DFT results

At the DFT-HSE06 level, ordered In₀.₅Al₀.₅As (P3m1) shows a volume of 25.6 Å³ per atom.
According to DFT-r2SCAN, ordered ZrMo₁.₅W₀.₅O₈ (P1) has a longest distance from W to its first shell of neighbours of 2.050 Å.
At the DFT-r2SCAN level, AsGa₄NP₂ (Pmm2) shows a formation energy of -0.35 eV per atom.
At the r²SCAN+rVV10 level, C₂Cr₃MoNb (Cm) (+2% strain applied along the [001] axis) (remark: doubtful: the average over energy may be far from the value at the Fermi level itself, and can even change the other way) shows a density of states within about 0.2 eV of the Fermi level of 0.598 states/eV per atom.
At the PET-OMat-S (machine-learned potential) level, Al₇CoMoW₂ (Cm) shows a volume of 14.7 Å³ per atom.
According to GFN1-xTB (tight binding), CuPt₈ (I4/mmm) has an elastic constant C44 of 12.64 GPa, a Poisson's ratio (Hill average) of 0.458, a longitudinal speed of sound in a polycrystal of 3.321 km/s, a transverse speed of sound in a polycrystal of 0.924 km/s and an elastic Debye temperature of 122.4 K.
According to DFT-HSE06, AgF₂H (P6₃/mmc) (+2.4% (0001) biaxial strain) has a computed smallest direct gap of 3.728 eV, a hole mass (harmonic mean over directions) of 4.522 m_e, an energy relative to the unstrained cell of 1.769 meV/atom and a mean in-plane stress, positive in tension of 0.815 GPa.
At the DFT-r2SCAN level, ordered PbHgS₀.₅Te₁.₅ (P3m1) shows a density of 6.806 g/cm³, a mean distance to the nearest neighbour of 2.866 Å, a lattice constant a of 4.481 Å, a lattice constant c of 17.26 Å and a mean distance from the Pb site to its 4 nearest neighbours of 3.116 Å.
At the SG4 level, Ge₂MoZr₂ (P4/mbm) (cell parameters taken from Zr₂MoSi₂) shows a computed band gap of 0.00 eV.
According to DFT-r2SCAN, ordered Hf₀.₇₅Zr₀.₂₅Sb₀.₅As₀.₅ (P-3m1) (P-3m1 chemical order, 20% hetero-pairs) has a volume of 21.8 Å³ per atom.
According to DFT-r2SCAN, F₆GeK₂Mn (R-3) (+1% (0001) biaxial strain) has a largest spin moment on one atom of 4.586 μB, an energy relative to the unstrained cell of 0.727 meV/atom and a mean in-plane stress, positive in tension of 0.974 GPa.
At the DFT-r2SCAN level, hcp Cu (P63/mmc) (remark: without LO-TO splitting) shows a highest zone-center phonon frequency of 255 cm⁻¹.